Compound  Space group  System  Functional  Theoretical band gap E_g [eV]
FeB2N3  R32  non-spin-polarized  HSE06  0.00
ScGaO3  R3c  using the ScAlO3 cell parameters  r2SCAN+D3(BJ)-ATM  5.63
Al3PAs2  P3m1  +1.5% biaxial strain in the (0001) plane  PBE+D3(BJ)  1.50
SnSiO4  Cc  uniaxial strain ∥ [100]: -1%  HSE06@PBE  4.51